Calculated properties

Within PBEsol on HSE06 geometries, aluminum-site beryllium in α-aluminum(III) oxide (charge +1, spin 1, about C1 symmetry, nucleus: Be with 3 O at 1.58 to 1.60 Å, part of the defect, 2.8 Å from the atom with the most spin) is found to have an isotropic hyperfine coupling constant for ⁹Be of 0.20 MHz, a dipolar hyperfine coupling constant T of ⁹Be (A∥ = a_iso + 2T) of -0.19 MHz, a ⁹Be quadrupole coupling constant of 2.04 MHz and a ∫(ρ↑ − ρ↓) dV over the atom's Voronoi cell of -0.002 electrons.
Within r2SCAN on HSE06 geometries, Al on C's site next to Be on C's site in C (Fd-3m) (charge 0, spin 1/2, about Cs symmetry, nucleus: Be with 6 C at 1.63 to 1.89 Å and 1 Al at 1.94 Å, part of the defect, 3.4 Å from the atom with the most spin) is found to have an isotropic hyperfine coupling constant for ⁹Be of 0.84 MHz, a dipolar hyperfine coupling constant T of ⁹Be (A∥ = a_iso + 2T) of -0.34 MHz, a ⁹Be quadrupole coupling constant of 1.47 MHz and a ∫(ρ↑ − ρ↓) dV over the atom's Voronoi cell of 0.008 electrons.
Within DD-PBE0 on HSE06 geometries, a beryllium–iron defect pair (Be_i–Fe_Ga) in wurtzite gallium mononitride (P6_3mc, No. 186) (charge +2, spin 5/2, about Cs symmetry, nucleus: Be with 3 N at 1.66 to 1.67 Å and 6 Ga at 2.26 to 2.61 Å, part of the defect, 3.75 Å from the atom with the most spin) is found to have an isotropic hyperfine coupling constant for ⁹Be of -1.17 MHz, a dipolar hyperfine coupling constant T of ⁹Be (A∥ = a_iso + 2T) of -0.27 MHz, a ⁹Be quadrupole coupling constant of 1.78 MHz and a ∫(ρ↑ − ρ↓) dV over the atom's Voronoi cell of 0.017 electrons.
Within r2SCAN on HSE06 geometries, a hydrogen–beryllium defect pair (H_i–Be_Si) in 4H-carborundum (P6_3mc, No. 186) (4H polytype, charge 0, spin 1/2, on the quasi-cubic site of Si, about C1 symmetry, nucleus: Be with 1 H at 1.65 Å and 3 C at 1.74 to 1.93 Å, part of the defect, 1.93 Å from the atom with the most spin) is found to have an isotropic hyperfine coupling constant for ⁹Be of 4.04 MHz, a dipolar hyperfine coupling constant T of ⁹Be (A∥ = a_iso + 2T) of -1.23 MHz, a ⁹Be quadrupole coupling constant of 1.96 MHz and a ∫(ρ↑ − ρ↓) dV over the atom's Voronoi cell of 0.036 electrons.
Be on Al's site next to Ge on Al's site in wurtzite AlN (P63mc) (charge -1, spin 1/2, about Cs symmetry, nucleus: Be with 4 N at 1.79 to 1.84 Å, part of the defect, 3.15 Å from the atom with the most spin) was studied in HSE (remark: this charge is never the stable one), where its isotropic hyperfine coupling constant for ⁹Be equals -2.79 MHz, its dipolar hyperfine coupling constant T of ⁹Be (A∥ = a_iso + 2T) equals -0.47 MHz, its ⁹Be quadrupole coupling constant equals 0.05 MHz, its ∫(ρ↑ − ρ↓) dV over the atom's Voronoi cell equals 0.013 electrons, its PAW-sphere s spin population of the atom equals 0.002 electrons and its net p-electron spin within the atom's projector augmented-wave sphere equals 0.005 electrons.